First-principles data

tetragonal KTe4Y (space group P4/nbm) was studied in r²SCAN, where its conduction-band effective mass equals 0.50 mₑ.